First-principles data

Compound; Space group; Theory; Remark; ΔE_mix vs. Pmm2 Tl₂O₂ClBr and Pmm2 Tl₂O₂ClI [meV per atom]
Tl₄O₄Cl₂IBr; Fmm2, no. 42; rev-vdW-DF2; doubtful: it includes the strain energy of another functional's geometry; -3.090